Computed values

r²SCAN+rVV10 run on CsK4I5 [No. 71] (remark: without LO-TO splitting) finished: highest zone-center phonon = 127 cm⁻¹
r2SCAN run on YB [No. 63] finished: phonon-limited resistivity at 300 K = 22.0 μΩ cm
r²SCAN with spin–orbit coupling run on Ca2BN2F [No. 62], electron transport finished: highest power factor over relaxation time (300 K) = 12 ×10¹⁰ W/(m K² s), highest power factor over relaxation time (600 K) = 32 ×10¹⁰ W/(m K² s), highest power factor over relaxation time (900 K) = 51 ×10¹⁰ W/(m K² s)
r2SCAN run on Ca2(Se2O5)(SeO3) [No. 2] (remark: without LO-TO splitting) finished: highest zone-center phonon = 905 cm⁻¹
r2SCAN run on MgP2 [No. 33], absolute temperature 600 K finished: lattice thermal conductivity (a) = 4.8 W/(m K), lattice thermal conductivity (b) = 5.3 W/(m K), lattice thermal conductivity (c) = 6.7 W/(m K)
r2SCAN run on CuAl2AsSe2 [No. 119] finished: electron Frohlich coupling = 0.250, electron polaron binding = 11 meV, electron polaron mass = 0.23 m_e, hole Frohlich coupling = 0.476, hole polaron binding = 20 meV, hole polaron mass = 0.82 m_e
HSE06 run on LaMg2NbN4 [No. 31] finished: electronic permittivity = 5.38, refractive index = 2.32, birefringence = 0.140, reflectance below the gap = 0.158, electronic polarisability = 17.0 Å³ per formula unit
r2SCAN run on Y2BiO2 [No. 139], O 1s XPS peak, reference: IrO2, in space group 136 finished: binding energy from the Fermi level = 530.02 eV, binding energy shift = 0.02 eV, initial state part of the shift = -1.11 eV, screening part of the shift = 1.13 eV
r²SCAN with spin–orbit coupling run on Sr3SbN [No. 194], mobile holes (h⁺) finished: Seebeck coefficient at 900 K (doping 1e+18 per cm³) = 523 μV/K, Seebeck coefficient at 900 K (doping 1e+19 per cm³) = 331 μV/K, Seebeck coefficient at 900 K (doping 1e+20 per cm³) = 167 μV/K, Seebeck coefficient at 900 K (doping 1e+21 per cm³) = 80 μV/K
HSE06 with spin–orbit coupling run on HfTiO4 [No. 65], electron transport finished: Seebeck coefficient at 300 K (doping 1e+18 per cm³) = -590 μV/K, Seebeck coefficient at 300 K (doping 1e+19 per cm³) = -396 μV/K, Seebeck coefficient at 300 K (doping 1e+20 per cm³) = -227 μV/K, Seebeck coefficient at 300 K (doping 1e+21 per cm³) = -106 μV/K
r2SCAN run on scheelite CaWO4, absolute temperature 600 K finished: lattice thermal conductivity (a) = 1.7 W/(m K), lattice thermal conductivity (b) = 1.7 W/(m K), lattice thermal conductivity (c) = 1.7 W/(m K)
r²SCAN with spin–orbit coupling run on HfRuIrAl [No. 216], electron transport (remark: The undoped crystal's own electrons and holes change the coefficient by 10 μV/K or more up to 10¹⁹ per cm³ at 300 K, up to 10²⁰ at 600 K and up to 10²⁰ at 900 K, and the second set's often at heavier doping and lower temperature too. Those values hang on the gap, and on giving electrons and holes the same relaxation time. HSE06 gives these bands a gap of 0.49 eV) finished: Seebeck coefficient at 600 K (doping 1e+18 per cm³) = -32 μV/K, Seebeck coefficient at 600 K (doping 1e+19 per cm³) = -70 μV/K, Seebeck coefficient at 600 K (doping 1e+20 per cm³) = -220 μV/K, Seebeck coefficient at 600 K (doping 1e+21 per cm³) = -103 μV/K